DFT results

r2SCAN meta-GGA gives cubic perovskite rubidium lead trifluoride in Pm-3m, #221 (remark: has imaginary modes) a phonon ω_min (imaginary modes negative) of -95 cm⁻¹, a highest lattice vibrational frequency of 444 cm⁻¹ and an ω_LO,max at Γ of 372 cm⁻¹.